Calculated properties

According to CCSD(T)//ωB97X-D3(BJ), the gas-phase dissociative ionization e⁻ + CFCl → CCl + F⁺ + 2 e⁻ has a 0 K thermochemical limit for the reaction of 22.23 eV.